Relaxed structures from a DFT study of these cases:
- bis(ethylcyclopentadienyl)ruthenium adsorbed on a full inhibitor layer of acetylacetone (enol) (bound by Hacac + OH* → C5H7O2* + H2O; 2.5 per nm²) on a disordered RuO2 layer on Ru(0001), with 3.8 OH per nm² (a model of ruthenium's native oxide)
- the reaction O-H* + Ru(EtCp)2 → O-Ru(EtCp)* + EtCpH (Ru(EtCp)2 = bis(ethylcyclopentadienyl)ruthenium) at a full inhibitor layer of acetylacetone (enol) (bound by Hacac + OH* → C5H7O2* + H2O; 2.5 per nm²) on a disordered RuO2 layer on Ru(0001), with 3.8 OH per nm² (a model of ruthenium's native oxide)
- bis(ethylcyclopentadienyl)ruthenium adsorbed on a full inhibitor layer of acetylacetone (enol) (bound by Hacac + OH* → C5H7O2* + H2O; 2.5 per nm²), less one molecule per cell, on a disordered RuO2 layer on Ru(0001), with 3.8 OH per nm² (a model of ruthenium's native oxide)
- the reaction Ru(EtCp)2 → C14H17Ru* + H* (by C-H scission; Ru(EtCp)2 = bis(ethylcyclopentadienyl)ruthenium) at a full inhibitor layer of acetylacetone (enol) (bound by Hacac + OH* → C5H7O2* + H2O; 2.5 per nm²), less one molecule per cell, on a disordered RuO2 layer on Ru(0001), with 3.8 OH per nm² (a model of ruthenium's native oxide)
- the reaction O-H* + Ru(EtCp)2 → O-Ru(EtCp)* + EtCpH (Ru(EtCp)2 = bis(ethylcyclopentadienyl)ruthenium) at a full inhibitor layer of acetylacetone (enol) (bound by Hacac + OH* → C5H7O2* + H2O; 2.5 per nm²), less one molecule per cell, on a disordered RuO2 layer on Ru(0001), with 3.8 OH per nm² (a model of ruthenium's native oxide)
- the reaction [C5H7O2]* + Ru(EtCp)2 → EtCp* + [C5H7O2]Ru(EtCp)* (Ru(EtCp)2 = bis(ethylcyclopentadienyl)ruthenium) at a full inhibitor layer of acetylacetone (enol) (bound by Hacac + OH* → C5H7O2* + H2O; 2.5 per nm²), less one molecule per cell, on a disordered RuO2 layer on Ru(0001), with 3.8 OH per nm² (a model of ruthenium's native oxide)

They can include metastable forms and reference structures, such as a clean host or a free molecule. Learned potentials proposed many of the starting structures, and made any amorphous part.

A slab (C34H48O39Ru92, net moment 2.4 μB), relaxed in r2SCAN+rVV10 with the first 25 atoms held:
213
Lattice="13.485 0 0 -6.7425 11.6784 0 0 0 30" pbc="T T F"
Ru 1.348 0.779 6
Ru 4.045 0.779 6
Ru 6.742 0.779 6
Ru 9.439 0.779 6
Ru 12.136 0.779 6
Ru 0 3.114 6
Ru 2.697 3.114 6
Ru 5.394 3.114 6
Ru 8.091 3.114 6
Ru 10.788 3.114 6
Ru -1.349 5.45 6
Ru 1.348 5.45 6
Ru 4.045 5.45 6
Ru 6.742 5.45 6
Ru 9.439 5.45 6
Ru -2.697 7.786 6
Ru 0 7.786 6
Ru 2.697 7.786 6
Ru 5.394 7.786 6
Ru 8.091 7.786 6
Ru -4.046 10.121 6
Ru -1.349 10.121 6
Ru 1.348 10.121 6
Ru 4.045 10.121 6
Ru 6.742 10.121 6
Ru 5.394 1.562 8.035
Ru 1.34 3.894 8.015
Ru 4.043 3.897 8.039
Ru 6.751 3.881 8.044
Ru 9.438 3.886 8.017
Ru -2.675 6.234 8.041
Ru -0.029 6.245 8.032
Ru 2.73 6.235 8.039
Ru -4.04 8.544 8.022
Ru 1.355 8.57 8.028
Ru 6.741 8.552 8.017
Ru -5.374 10.911 8.032
Ru 5.381 10.918 8.049
Ru 0.002 1.547 8.055
Ru 8.099 1.547 8.082
Ru 10.78 1.546 8.075
Ru 2.688 1.564 8.063
Ru -1.359 3.91 8.057
Ru 5.408 6.213 8.067
Ru 8.081 6.24 8.054
Ru -1.349 8.575 8.064
Ru 4.077 8.585 8.068
Ru -2.707 10.895 8.058
Ru -0.018 10.889 8.067
Ru 2.704 10.894 8.107
Ru 9.442 5.427 10.046
Ru 1.345 5.514 10.003
Ru 6.787 10.266 10.042
Ru 6.697 0.749 10.132
Ru 1.321 0.816 10.147
Ru 4.053 0.859 10.119
Ru 5.41 3.078 10.113
Ru 8.129 3.051 10.134
Ru 10.751 3.097 10.062
Ru -0.029 3.182 10.059
Ru 2.631 3.155 10.12
Ru 4.101 5.433 10.145
Ru 6.773 5.372 10.127
Ru -2.679 7.772 10.137
Ru 0.003 7.805 10.108
Ru 2.779 7.785 10.095
Ru 8.188 7.785 10.131
Ru 1.226 10.026 10.148
Ru -4.068 10.107 10.091
Ru 9.431 0.848 10.214
Ru 12.176 0.855 10.202
Ru 5.412 7.672 10.155
Ru -1.382 10.107 10.188
Ru -1.302 5.451 10.254
Ru 4.222 10.038 10.257
O 2.602 10.752 11.361
O -0.675 4.158 11.774
O 4.02 1.214 12.038
O 9.502 5.091 11.962
O 1.231 5.931 11.962
O 6.65 0.634 12.094
O 1.165 0.979 12.126
O 8.768 2.397 12.051
O 2.23 3.361 12.065
O 5.636 7.333 12.066
O 8.463 7.731 12.115
O 3.009 7.878 12.078
O -2.389 10.165 12.068
O 11.955 1.199 12.177
O 6.84 4.88 12.211
Ru 6.766 8.89 12.195
O 4.973 9.898 12.191
Ru 6.364 11.334 12.302
Ru -4.015 11.511 12.291
Ru 6.839 2.594 12.385
Ru 4.099 3.175 12.38
O 4.161 5.198 12.358
Ru -0.201 7.342 12.581
Ru 1.747 9.262 12.642
Ru -2.895 8.169 12.737
Ru -2.194 5.36 12.771
O -5.557 10.299 12.794
Ru -0.545 10.48 12.766
Ru 0.859 4.382 13.113
Ru 8.232 5.925 13.174
Ru 2.704 6.328 13.214
Ru 5.751 6.005 13.48
O -1.195 8.652 13.537
O 5.428 2.859 13.568
O 10.957 3.621 13.698
O -0.52 5.73 13.743
O -3.364 6.562 13.782
O 1.323 7.7 13.785
O 0.956 10.433 13.847
O 0.168 2.923 13.935
Ru 12.064 1.978 14.085
Ru 9.195 2.766 14.141
O 8.264 4.369 14.229
O -3.661 9.423 14.194
O 2.866 0.5 14.277
O 10.348 1.288 14.261
O 7.146 7.052 14.309
O 2.424 4.659 14.373
O 12.829 0.128 14.453
O 4.217 6.933 14.452
O 7.584 1.636 14.646
H 5.2 9.307 14.729
H 5.455 0.427 15.01
H 6.933 9.373 15.056
O 5.588 4.891 15.224
H 2.374 4.863 15.342
H 4.044 6.463 15.301
C -3.917 9.432 15.437
C 5.954 9.664 15.439
C 2.531 0.228 15.474
H 2.897 8.738 15.483
C 5.868 11.141 15.548
H -0.382 7.652 15.656
C 7.032 1.632 15.8
H 4.98 1.944 15.756
H 8.749 7.545 15.838
C 5.651 1.086 15.855
H 1.305 1.92 15.857
H -1.191 10.17 15.944
H 2.212 11.312 15.856
H -2.999 7.606 16.029
O -1.26 2.382 16.076
O 9.583 3.143 16.09
H 8.099 5.324 16.124
H 0.432 5.652 16.109
C -4.241 10.644 16.071
H 2.987 2.176 16.232
C -3.918 8.161 16.213
C 2.183 1.44 16.297
C 5.981 4.984 16.432
C 2.837 9.248 16.432
H 5.782 9.177 16.396
C -0.535 8.151 16.6
C 2.462 10.609 16.636
H -1.175 5.186 16.653
O 3.088 5.405 16.699
C 12.359 0.09 16.754
H 5.445 0.586 16.8
C 7.294 5.591 16.804
H 7.154 6.674 16.751
C -0.96 9.502 16.755
C 12.323 1.48 16.961
C 7.601 2.146 16.964
C -0.127 5.262 16.958
C 8.811 2.827 17.053
H 0.237 4.252 17.148
H -4.492 10.598 17.123
H 1.996 1.191 17.341
H -4.039 8.34 17.28
C 5.148 4.565 17.489
C 3.756 4.727 17.531
Ru 1.022 9.296 17.61
H 5.524 11.134 17.625
C 3.096 8.66 17.71
H 7.548 5.346 17.834
H 7.037 2.016 17.878
C -0.339 7.582 17.895
H 3.375 7.629 17.879
C 2.48 10.858 18.044
C 0.052 6.159 18.174
C -1.029 9.786 18.155
H 9.936 4.134 18.316
C -1.004 1.979 18.369
C 9.288 3.264 18.41
H 2.073 3.743 18.401
H 5.636 4.278 18.413
H 8.963 0.116 18.516
H -1.364 3 18.459
H 1.095 6.123 18.494
H 0.061 1.968 18.622
H -1.333 10.718 18.609
C 3.022 4.167 18.73
C 2.873 9.654 18.72
H 9.859 2.454 18.869
C -0.637 8.6 18.857
H -0.547 5.788 19.015
H 11.973 1.321 19.076
H 8.448 3.488 19.066
H 3.605 3.409 19.254
H 2.786 4.973 19.43
H -0.594 8.48 19.93
C 3.085 9.473 20.191
H 2.887 8.428 20.445
H 4.145 9.644 20.423
H 1.172 10.257 20.818
H 2.478 11.44 20.887
C 2.229 10.39 21.056
H 2.379 10.182 22.116

A slab (C34H48O39Ru92, net moment 2.4 μB), relaxed in r2SCAN+rVV10 with the first 25 atoms held:
213
Lattice="13.485 0 0 -6.7425 11.6784 0 0 0 30" pbc="T T F"
Ru 1.348 0.779 6
Ru 4.045 0.779 6
Ru 6.742 0.779 6
Ru 9.439 0.779 6
Ru 12.136 0.779 6
Ru 0 3.114 6
Ru 2.697 3.114 6
Ru 5.394 3.114 6
Ru 8.091 3.114 6
Ru 10.788 3.114 6
Ru -1.349 5.45 6
Ru 1.348 5.45 6
Ru 4.045 5.45 6
Ru 6.742 5.45 6
Ru 9.439 5.45 6
Ru -2.697 7.786 6
Ru 0 7.786 6
Ru 2.697 7.786 6
Ru 5.394 7.786 6
Ru 8.091 7.786 6
Ru -4.046 10.121 6
Ru -1.349 10.121 6
Ru 1.348 10.121 6
Ru 4.045 10.121 6
Ru 6.742 10.121 6
Ru 5.394 1.561 8.034
Ru 1.341 3.894 8.016
Ru 4.043 3.898 8.041
Ru 6.751 3.882 8.045
Ru 9.438 3.888 8.019
Ru -2.676 6.234 8.041
Ru -0.03 6.246 8.033
Ru 2.73 6.235 8.037
Ru -4.04 8.544 8.022
Ru 1.353 8.57 8.029
Ru 6.741 8.552 8.017
Ru -5.374 10.911 8.031
Ru 5.381 10.918 8.048
Ru 0.002 1.548 8.054
Ru 8.099 1.547 8.081
Ru 10.78 1.545 8.075
Ru 2.687 1.563 8.062
Ru -1.358 3.91 8.057
Ru 5.408 6.213 8.067
Ru 8.081 6.239 8.055
Ru -1.349 8.575 8.066
Ru 4.077 8.586 8.065
Ru -2.707 10.895 8.059
Ru -0.018 10.89 8.068
Ru 2.704 10.894 8.108
Ru 9.441 5.429 10.049
Ru 1.344 5.514 10.002
Ru 6.788 10.266 10.041
Ru 1.321 0.818 10.148
Ru 6.696 0.751 10.134
Ru 4.055 0.86 10.118
Ru 5.406 3.08 10.111
Ru 8.131 3.054 10.129
Ru 10.751 3.097 10.063
Ru -0.027 3.182 10.06
Ru 2.634 3.159 10.117
Ru 4.102 5.433 10.145
Ru 6.774 5.37 10.129
Ru -2.68 7.771 10.138
Ru -0.001 7.805 10.112
Ru 2.779 7.785 10.087
Ru 8.187 7.784 10.131
Ru 1.227 10.026 10.149
Ru -4.068 10.106 10.091
Ru 9.43 0.85 10.216
Ru 12.176 0.856 10.2
Ru 5.413 7.674 10.152
Ru -1.38 10.107 10.19
Ru -1.302 5.453 10.252
Ru 4.222 10.039 10.256
O 2.603 10.754 11.36
O -0.68 4.16 11.768
O 4.024 1.212 12.037
O 8.767 2.396 12.04
O 9.502 5.091 11.966
O 1.222 5.943 11.958
O 6.65 0.632 12.099
O 1.165 0.982 12.124
O 2.251 3.365 12.066
O 5.643 7.329 12.06
O 8.462 7.727 12.115
O 3.009 7.884 12.064
O -2.388 10.159 12.067
O 11.953 1.201 12.176
O 6.842 4.871 12.22
Ru 6.765 8.89 12.193
O 4.974 9.896 12.19
Ru 6.362 11.334 12.298
Ru -4.017 11.51 12.282
Ru 6.836 2.592 12.397
Ru 4.122 3.165 12.396
O 4.169 5.192 12.358
Ru -0.208 7.348 12.602
Ru 1.755 9.265 12.644
Ru -2.895 8.165 12.743
Ru -2.192 5.364 12.772
O -5.559 10.302 12.784
Ru -0.547 10.47 12.768
Ru 0.866 4.388 13.103
Ru 8.231 5.92 13.181
Ru 2.708 6.334 13.199
Ru 5.75 6.011 13.48
O 5.433 2.834 13.605
O -1.205 8.65 13.572
O 10.95 3.625 13.702
O -0.516 5.721 13.746
O -3.364 6.56 13.788
O 1.334 7.705 13.788
O 0.177 2.925 13.919
O 0.955 10.425 13.851
Ru 12.069 1.989 14.082
Ru 9.181 2.759 14.136
O 8.256 4.368 14.247
O -3.692 9.422 14.178
O 2.873 0.503 14.267
O 10.359 1.3 14.267
O 7.15 7.052 14.314
O 12.839 0.139 14.445
O 2.408 4.678 14.377
O 4.218 6.964 14.41
O 7.628 1.563 14.634
H 5.21 9.324 14.801
H 5.21 0.865 15.011
H 6.959 9.383 15.04
O 5.558 4.93 15.242
H 2.314 4.969 15.318
H 4.005 6.53 15.281
C -3.849 9.446 15.438
C 2.626 0.243 15.485
C 6.002 9.689 15.466
C 5.925 11.168 15.556
H -0.524 11.257 15.696
C 5.879 0.609 15.836
C 7.078 1.489 15.786
H -0.505 7.163 15.845
H 2.705 8.473 15.786
H 2.029 11.071 15.843
H 1.531 2.013 15.918
H 8.922 7.515 15.889
H -2.828 7.671 15.972
O -1.233 2.417 16.064
O 9.542 3.122 16.095
C -4.126 10.659 16.089
H 3.251 2.145 16.22
H 8.045 5.27 16.169
C -3.761 8.179 16.216
C 2.393 1.473 16.323
H 5.874 9.219 16.439
H -1.251 4.865 16.465
C 5.909 5.071 16.455
O 3.069 5.739 16.549
C 2.823 9.138 16.628
H -1.247 9.548 16.652
C 2.441 10.513 16.67
C 12.457 0.134 16.761
H 5.351 0.681 16.785
C 7.253 5.602 16.837
H 0.733 6.366 16.784
H 7.185 6.691 16.758
C -0.28 6.776 16.842
C 7.552 2.108 16.941
C 12.388 1.524 16.956
C 8.747 2.821 17.043
C -1.258 5.66 17.212
H -4.302 10.619 17.156
H -2.282 6.034 17.294
H -3.823 8.352 17.289
H 2.232 1.236 17.374
C 5.005 4.79 17.507
C 3.634 5.073 17.468
C -0.838 9.212 17.592
H 5.66 11.189 17.642
C -0.31 7.903 17.824
H 6.989 1.951 17.851
H 7.478 5.364 17.876
C 3.35 8.79 17.909
C 2.723 11.006 17.979
Ru 1.271 9.384 18.135
H 1.911 4.111 18.248
H -0.989 5.229 18.181
H 3.721 7.814 18.193
H 9.272 0.332 18.322
H 9.789 4.188 18.313
C -0.947 2.042 18.356
H -1.384 3.032 18.445
C 9.202 3.275 18.402
H 5.43 4.521 18.467
H 0.121 2.12 18.584
C 2.763 4.678 18.633
H 9.842 2.504 18.839
C 3.291 9.945 18.758
C -0.726 9.976 18.794
H -1.043 10.999 18.934
H 12.098 1.353 19.078
H 8.358 3.426 19.073
H 2.355 5.58 19.097
C 0.123 7.864 19.19
H 3.288 4.083 19.38
H 0.563 7.011 19.685
C -0.133 9.137 19.789
H 4.9 10.221 20.12
C 3.816 10.037 20.157
H 10.084 0.438 20.582
H 3.696 9.064 20.643
H 0.073 9.41 20.813
H 2.073 10.976 21.022
C 3.154 11.122 20.996
H 3.534 11.116 22.019

A slab (C20H30O39Ru91, net moment 2.3 μB), relaxed in r2SCAN+rVV10 with the first 25 atoms held:
180
Lattice="13.485 0 0 -6.7425 11.6784 0 0 0 27.5" pbc="T T F"
Ru 1.348 0.779 6
Ru 4.045 0.779 6
Ru 6.742 0.779 6
Ru 9.439 0.779 6
Ru 12.136 0.779 6
Ru 0 3.114 6
Ru 2.697 3.114 6
Ru 5.394 3.114 6
Ru 8.091 3.114 6
Ru 10.788 3.114 6
Ru -1.349 5.45 6
Ru 1.348 5.45 6
Ru 4.045 5.45 6
Ru 6.742 5.45 6
Ru 9.439 5.45 6
Ru -2.697 7.786 6
Ru 0 7.786 6
Ru 2.697 7.786 6
Ru 5.394 7.786 6
Ru 8.091 7.786 6
Ru -4.046 10.121 6
Ru -1.349 10.121 6
Ru 1.348 10.121 6
Ru 4.045 10.121 6
Ru 6.742 10.121 6
Ru 5.393 1.561 8.035
Ru 1.341 3.893 8.017
Ru 4.043 3.898 8.041
Ru 6.75 3.882 8.044
Ru 9.438 3.887 8.018
Ru -2.675 6.234 8.04
Ru -0.029 6.246 8.033
Ru 2.73 6.235 8.037
Ru -4.04 8.544 8.021
Ru 1.353 8.57 8.028
Ru 6.742 8.553 8.017
Ru -5.374 10.912 8.032
Ru 5.381 10.919 8.049
Ru 0.002 1.547 8.055
Ru 8.099 1.547 8.08
Ru 10.78 1.544 8.076
Ru 2.687 1.563 8.063
Ru -1.357 3.909 8.057
Ru 5.408 6.213 8.066
Ru 8.081 6.24 8.054
Ru -1.348 8.576 8.064
Ru 4.078 8.587 8.065
Ru -2.707 10.895 8.059
Ru -0.018 10.89 8.068
Ru 2.705 10.894 8.109
Ru 9.441 5.428 10.046
Ru 1.345 5.514 10.003
Ru 6.789 10.267 10.043
Ru 1.321 0.818 10.148
Ru 6.695 0.75 10.135
Ru 4.055 0.859 10.121
Ru 5.402 3.081 10.11
Ru 8.131 3.055 10.125
Ru 10.751 3.097 10.062
Ru -0.026 3.181 10.06
Ru 2.636 3.16 10.118
Ru 4.102 5.432 10.146
Ru 6.774 5.37 10.128
Ru -2.679 7.771 10.134
Ru -0.001 7.805 10.112
Ru 2.779 7.785 10.086
Ru 8.188 7.783 10.13
Ru 1.227 10.026 10.149
Ru -4.067 10.107 10.09
Ru 9.428 0.853 10.218
Ru 12.176 0.855 10.203
Ru 5.413 7.674 10.152
Ru -1.38 10.105 10.19
Ru -1.3 5.454 10.251
Ru 4.224 10.039 10.256
O 2.606 10.753 11.359
O -0.674 4.162 11.765
O 4.025 1.208 12.04
O 8.766 2.378 12.028
O 9.5 5.085 11.96
O 1.229 5.944 11.959
O 6.648 0.624 12.097
O 1.168 0.976 12.126
O 2.26 3.366 12.069
O 5.642 7.328 12.059
O 8.463 7.72 12.113
O 3.016 7.882 12.062
O -2.39 10.149 12.073
O 11.957 1.195 12.179
O 6.838 4.873 12.215
Ru 6.767 8.887 12.193
O 4.976 9.894 12.192
Ru 6.365 11.33 12.303
Ru -4.015 11.5 12.282
Ru 6.834 2.584 12.398
Ru 4.131 3.159 12.405
O 4.175 5.189 12.365
Ru -0.204 7.347 12.603
Ru 1.761 9.262 12.642
Ru -2.89 8.152 12.74
Ru -2.19 5.357 12.766
O -5.556 10.297 12.789
Ru -0.543 10.462 12.768
Ru 0.871 4.39 13.101
Ru 8.231 5.914 13.177
Ru 2.715 6.337 13.202
Ru 5.755 6.014 13.482
O 5.438 2.816 13.616
O -1.204 8.645 13.573
O 10.938 3.615 13.68
O -0.516 5.719 13.744
O -3.364 6.547 13.783
O 1.34 7.703 13.784
O 0.963 10.416 13.848
O 0.179 2.928 13.908
Ru 12.068 1.999 14.074
Ru 9.17 2.735 14.123
O 8.256 4.349 14.219
O -3.718 9.353 14.195
O 2.87 0.445 14.274
O 10.362 1.295 14.261
O 7.156 7.054 14.311
O 2.403 4.69 14.387
O 4.221 6.966 14.416
O 12.841 0.155 14.473
O 7.637 1.507 14.621
H 5.189 9.367 14.884
H 5.308 0.628 15.005
H 6.934 9.407 15.129
O 5.59 4.932 15.232
H 2.3 4.98 15.327
H 4.008 6.538 15.29
C 2.666 0.182 15.499
C -3.727 9.394 15.464
C 5.98 9.736 15.548
C 5.922 11.22 15.601
C 7.147 1.346 15.788
H -0.429 11.077 15.786
C 5.965 0.433 15.856
H 1.598 1.97 15.926
O -1.228 2.488 16.041
H -4.105 7.365 15.971
H -2.419 7.817 16.007
O 9.531 3.099 16.079
C -4.03 10.603 16.114
H 3.317 2.071 16.243
H 8.1 5.178 16.151
C 2.446 1.414 16.337
C -3.424 8.166 16.259
C 5.96 5.065 16.444
H 5.85 9.288 16.531
O 3.107 5.715 16.568
H 7.304 6.65 16.689
C 12.467 0.224 16.793
H 5.412 0.557 16.785
C 7.324 5.563 16.808
C 12.426 1.624 16.951
C 7.649 1.921 16.955
C 8.793 2.71 17.041
H -4.136 10.578 17.19
H -3.492 8.354 17.329
H 2.274 1.178 17.387
C 5.067 4.785 17.499
C 3.686 5.042 17.466
H 5.71 11.307 17.695
H 7.128 1.702 17.878
H 7.542 5.345 17.852
H 2.021 3.964 18.207
C -0.828 2.191 18.322
H 9.841 4.071 18.311
H -1.23 3.199 18.389
C 9.26 3.155 18.399
H 0.251 2.242 18.49
H 5.5 4.518 18.456
C 2.828 4.577 18.617
H 9.899 2.38 18.828
H 12.236 1.553 19.099
H 8.419 3.304 19.076
H 2.356 5.437 19.097
H 3.38 3.997 19.355

A slab (C34H48O39Ru92, net moment 2.4 μB), relaxed in r2SCAN+rVV10 with the first 25 atoms held:
213
Lattice="13.485 0 0 -6.7425 11.6784 0 0 0 30" pbc="T T F"
Ru 1.348 0.779 6
Ru 4.045 0.779 6
Ru 6.742 0.779 6
Ru 9.439 0.779 6
Ru 12.136 0.779 6
Ru 0 3.114 6
Ru 2.697 3.114 6
Ru 5.394 3.114 6
Ru 8.091 3.114 6
Ru 10.788 3.114 6
Ru -1.349 5.45 6
Ru 1.348 5.45 6
Ru 4.045 5.45 6
Ru 6.742 5.45 6
Ru 9.439 5.45 6
Ru -2.697 7.786 6
Ru 0 7.786 6
Ru 2.697 7.786 6
Ru 5.394 7.786 6
Ru 8.091 7.786 6
Ru -4.046 10.121 6
Ru -1.349 10.121 6
Ru 1.348 10.121 6
Ru 4.045 10.121 6
Ru 6.742 10.121 6
Ru 5.393 1.56 8.035
Ru 1.342 3.894 8.017
Ru 4.043 3.898 8.042
Ru 6.751 3.882 8.045
Ru 9.439 3.888 8.018
Ru -2.674 6.234 8.042
Ru -0.029 6.244 8.032
Ru 2.73 6.234 8.037
Ru -4.04 8.544 8.022
Ru 1.353 8.57 8.027
Ru 6.741 8.552 8.016
Ru -5.374 10.912 8.029
Ru 5.38 10.919 8.047
Ru 0.002 1.547 8.055
Ru 8.099 1.546 8.08
Ru 10.78 1.544 8.077
Ru 2.688 1.564 8.065
Ru -1.358 3.91 8.058
Ru 5.408 6.213 8.067
Ru 8.082 6.239 8.054
Ru -1.349 8.575 8.063
Ru 4.077 8.587 8.065
Ru -2.708 10.896 8.059
Ru -0.017 10.89 8.069
Ru 2.705 10.894 8.109
Ru 9.442 5.427 10.048
Ru 1.346 5.513 10.003
Ru 6.787 10.266 10.036
Ru 6.696 0.75 10.135
Ru 1.322 0.818 10.148
Ru 4.055 0.861 10.123
Ru 5.406 3.08 10.11
Ru 8.13 3.054 10.125
Ru 10.75 3.098 10.064
Ru -0.026 3.181 10.06
Ru 2.633 3.159 10.122
Ru 4.101 5.433 10.146
Ru 6.775 5.37 10.129
Ru -2.68 7.771 10.136
Ru -0.001 7.804 10.107
Ru 2.778 7.786 10.085
Ru 8.188 7.782 10.13
Ru -4.07 10.108 10.089
Ru 9.428 0.853 10.22
Ru 12.177 0.856 10.203
Ru 5.412 7.675 10.151
Ru 1.228 10.025 10.15
Ru -1.381 10.106 10.187
Ru -1.3 5.453 10.263
Ru 4.223 10.04 10.258
O 2.603 10.755 11.364
O -0.664 4.153 11.773
O 4.029 1.218 12.045
O 8.777 2.373 12.03
O 9.506 5.073 11.962
O 1.231 5.939 11.961
O 6.646 0.627 12.099
O 1.177 0.983 12.123
O 2.257 3.369 12.076
O 5.647 7.326 12.058
O 8.462 7.714 12.112
O 3.002 7.895 12.059
O -2.392 10.152 12.071
O 11.971 1.2 12.18
O 6.844 4.866 12.217
Ru 6.771 8.886 12.188
O 4.984 9.898 12.192
Ru 6.377 11.333 12.293
Ru -4.005 11.507 12.283
Ru 6.843 2.588 12.394
Ru 4.128 3.172 12.396
O 4.172 5.199 12.363
Ru -0.209 7.341 12.589
Ru -2.898 8.152 12.739
Ru 1.748 9.276 12.65
Ru -2.188 5.346 12.774
O -5.541 10.295 12.763
Ru -0.556 10.469 12.768
Ru 0.872 4.39 13.113
Ru 8.236 5.906 13.178
Ru 2.714 6.349 13.201
Ru 5.758 6.013 13.481
O 5.444 2.846 13.605
O -1.207 8.641 13.562
O 10.956 3.61 13.703
O -0.514 5.722 13.745
O -3.361 6.544 13.783
O 1.322 7.704 13.776
O 0.185 2.929 13.936
O 0.934 10.429 13.859
Ru 12.082 1.981 14.092
Ru 9.19 2.736 14.13
O 8.27 4.346 14.23
O -3.698 9.383 14.193
O 2.843 0.469 14.285
O 10.374 1.278 14.263
O 7.164 7.045 14.311
O 12.881 0.142 14.442
O 2.409 4.706 14.399
O 4.233 6.986 14.393
O 7.636 1.542 14.628
H 5.571 9.262 14.862
H 3.22 9.839 14.95
H 7.306 9.523 15.01
H 5.156 0.985 15.07
H 2.301 5.012 15.33
O 5.572 4.957 15.262
H 4.008 6.579 15.278
C 2.712 0.206 15.52
C -3.714 9.411 15.465
C 6.346 9.719 15.485
H -0.598 11.286 15.543
C 6.114 11.184 15.571
C 5.861 0.627 15.823
C 7.079 1.484 15.776
H 9.131 7.457 15.931
H 2.214 8.711 15.871
H 1.606 1.958 15.993
H -0.213 7.413 15.96
H -2.621 7.66 15.962
C 2.996 9.468 15.954
O -1.242 2.407 16.077
O 9.55 3.092 16.089
H 8.077 5.229 16.146
C -3.935 10.627 16.132
H 3.33 2.121 16.237
H -0.271 4.912 16.176
C -3.561 8.143 16.235
H 3.893 8.975 16.329
C 2.489 1.432 16.368
C 5.939 5.128 16.468
O 3.11 5.854 16.549
H 6.33 9.247 16.466
H 1.623 11.023 16.505
H 7.296 6.696 16.726
C 12.659 0.15 16.78
H 5.395 0.616 16.806
H -1.752 5.599 16.82
C 7.313 5.607 16.82
H 3.295 11.43 16.781
C 7.546 2.108 16.931
C -0.017 6.933 16.924
H -1.028 9.691 16.918
C 2.57 10.611 16.857
C 12.474 1.533 16.967
C 8.753 2.797 17.037
C -0.668 5.553 16.963
H 1.067 6.807 16.977
H -4.016 10.592 17.21
H -3.589 8.31 17.31
H 2.369 1.193 17.424
C 5.04 4.929 17.54
C 3.674 5.239 17.502
H 5.978 11.219 17.672
H 6.969 1.968 17.835
H -0.476 5.067 17.923
H 7.544 5.372 17.859
C -0.977 9.169 17.862
C -0.494 7.834 18.024
H 9.845 4.111 18.323
H 3.259 8.123 18.327
C 2.446 10.209 18.295
C -0.878 2.07 18.362
H -1.375 3.032 18.446
C 9.226 3.217 18.399
H 2.008 4.255 18.368
H 5.47 4.706 18.51
H 0.186 2.216 18.577
C 2.809 4.926 18.697
H 9.833 2.413 18.824
C 2.858 8.964 18.874
H 12.216 1.364 19.095
H 8.388 3.392 19.073
H 2.324 5.84 19.052
C -1.403 9.668 19.132
Ru 0.721 9.233 19.222
H 8.294 0.343 19.253
H -1.821 10.645 19.328
C -0.614 7.514 19.417
C 1.946 11.022 19.365
H 3.358 4.454 19.511
H -0.33 6.579 19.876
C -1.179 8.638 20.1
C 2.61 9.01 20.282
C 2.048 10.287 20.588
H 2.815 8.22 20.989
H -1.394 8.699 21.156
H 1.75 10.633 21.566
